DFT results

[TASK] interstitial hydrogen near the interface between amorphous SiO2 and monolayer MoS2, 7.7 Å from interface 2 in a-SiO2, bonded to 1 O for q = +1 and to 1 Si for q = -1 (remark: one site in one model; shallow levels aren't counted): stable charge state with the Fermi level at the VBM of monolayer MoS2 = 1 e, stable charge state with the Fermi level at the conduction band minimum of monolayer MoS2 = -1 e